First-principles data

## trigonal SnSSe [P3m1], Te incorporated on the Se sublattice (TeSe) (site 2 of 3), 1 in every 12 substituted
PET-OMat-S+D3(BJ) (machine-learned potential) results
ΔE_sub: 0.6 eV

## cubic C [Ia-3], substitutional B dopant (BC), 1 in every 32 substituted
PW91 results
remark: doubtful: it includes the strain energy of another functional's geometry
ΔE_sub: 1.4 eV

## trigonal Hf3TiS5Se3 [P3m1], Nb incorporated on the Ti sublattice (NbTi), 1 in every 4 substituted
r²SCAN+rVV10 results
remark: doubtful: it includes the strain energy of another functional's geometry
ΔE_sub: 1.2 eV

## Pd2Se3S [P21], I substituting for S, 1 in 4
LDA results
remark: doubtful: it includes the strain energy of another functional's geometry
ΔE_sub: 0.5 eV

## tetragonal WMoO6 [P4mm], Ta incorporated on the Mo sublattice (TaMo), 1 in every 4 substituted
PBEsol results
remark: doubtful: it includes the strain energy of another functional's geometry
ΔE_sub: -1.2 eV

## 2H-AgInO2, Ge incorporated on the In sublattice (GeIn), 1 in every 8 substituted
PBE results
ΔE_sub: 0.4 eV

## InGaAsSb [Pmm2], Si substituting for Ga, 1 in 8
MACE-MPA-0 (machine-learned potential) results
ΔE_sub: 1.0 eV

## monoclinic In4GaSb5 [Cm], Pb incorporated on the In sublattice (PbIn) (site 3 of 4), 1 in every 12 substituted
PBEsol results
ΔE_sub: 0.9 eV

## hexagonal WMoSe4 [P-6m2], Bi incorporated on the Mo sublattice (BiMo), doped at 1 in 4, biaxially strained by +2.4% in the (0001) plane
LAK results
remark: doubtful: it includes the strain energy of another functional's geometry
ΔE_sub: 6.3 eV

## alpha-quartz SiO2 [P3_221], B incorporated on the Si sublattice (BSi), 1 in every 9 substituted
PBEsol results
ΔE_sub: 4.2 eV

## orthorhombic Ti2CdPb [Pmmm], In incorporated on the Cd sublattice (InCd), 1 in every 8 substituted
SevenNet-l3i5 (machine-learned potential) results
ΔE_sub: -0.3 eV

## hexagonal ZrSeTe [P-6m2], As incorporated on the Se sublattice (AsSe), 1 in every 8 substituted
PBE+D3(BJ) results
ΔE_sub: 1.4 eV

## monoclinic ZrSnS2Se2 [P2/m], As incorporated on the Se sublattice (AsSe), 1 in every 8 substituted
r²SCAN+D3(BJ) results
ΔE_sub: 1.8 eV

## tetragonal Ba2ZrTiO6 [P4mm], Ta incorporated on the Ti sublattice (TaTi), 1 in every 4 substituted
PET-OMat-S (machine-learned potential) results
ΔE_sub: 0.2 eV

## trigonal TaSiC2 [P3m1], P incorporated on the C sublattice (PC) (site 3 of 6), 1 in every 18 substituted
PBE results
remark: doubtful: it includes the strain energy of another functional's geometry
ΔE_sub: 0.7 eV

## WMo2Si6 [C222], P substituting for Si (next to 4 Mo, 5 Si and 1 W), 1 in 24
r²SCAN+D3(BJ)-ATM results
ΔE_sub: 1.2 eV

## tetragonal Fe4AsP [P4mm], Sn incorporated on the As sublattice (SnAs), 1 in every 4 substituted
MACE-MPA-0 (machine-learned potential) results
remark: not the ground state
ΔE_sub: 1.2 eV

## wurtzite BAs [P6_3mc], S incorporated on the As sublattice (SAs), doped at 1 in 18, biaxially strained by -2% in the (0001) plane
MACE-MPA-0 (machine-learned potential) results
ΔE_sub: 0.1 eV

## fcc Cu, substitutional Si dopant (SiCu), 1 in every 27 substituted
PBEsol results
remark: doubtful
ΔE_sub: -0.4 eV

## Ta3NbS8 [Pmm2], Se substituting for S (site 1 of 4), 1 in 16
optB88-vdW results
remark: doubtful: it includes the strain energy of another functional's geometry
ΔE_sub: 0.7 eV

## pyrite-type PtSb2, Si incorporated on the Sb sublattice (SiSb), 1 in every 32 substituted
PET-MAD-S 1.6 (machine-learned potential) results
ΔE_sub: 0.4 eV

## cubic CaMgNi4 [F-43m], Cd incorporated on the Mg sublattice (CdMg), 1 in every 4 substituted
PBE results
remark: doubtful: it includes the strain energy of another functional's geometry
ΔE_sub: 0.2 eV

## CSi3 [P3m1], As substituting for C (site 1 of 2), 1 in 8
r2SCAN results
ΔE_sub: 0.2 eV

## rhombohedral Co3PdSi4 [R3], Ru incorporated on the Co sublattice (RuCo), 1 in every 12 substituted
PBE results
remark: doubtful: it includes the strain energy of another functional's geometry
ΔE_sub: -0.4 eV

## hexagonal NbWS4 [P-6m2], Bi incorporated on the S sublattice (BiS) (next to 3 Nb), 1 in every 16 substituted
LDA results
remark: doubtful: it includes the strain energy of another functional's geometry
ΔE_sub: 2.2 eV

## zinc-blende InAs [F-43m], N substituting for As, 1 in 16
PET-OMat-S+D3(BJ) (machine-learned potential) results
ΔE_sub: 1.0 eV

## triclinic Ge3Si5 [P1], Bi incorporated on the Ge sublattice (BiGe) (site 1 of 3), 1 in every 12 substituted
PBE results
ΔE_sub: 1.5 eV

## trigonal HfZrSe4 [P-3m1], P incorporated on the Se sublattice (PSe) (site 4 of 4), 1 in every 24 substituted
PET-OMat-S+D3(BJ) (machine-learned potential) results
ΔE_sub: 1.9 eV

## triclinic SnGeBi4Te8 [P-1], P incorporated on the Te sublattice (PTe) (site 2 of 4), 1 in every 16 substituted
rVV10 results
ΔE_sub: 1.1 eV

## hexagonal Ge3Si3N8 [P-6], In incorporated on the Si sublattice (InSi), 1 in every 6 substituted
revPBE+D3(BJ) results
remark: doubtful: it includes the strain energy of another functional's geometry
ΔE_sub: 5.7 eV

## β-CsCl, Ba incorporated on the Cs sublattice (BaCs), 1 in every 16 substituted
r2SCAN results
ΔE_sub: 0.8 eV

## Ta2NbC3 [C2/m], Ti substituting for Nb, 1 in 5
PBE results
ΔE_sub: -0.9 eV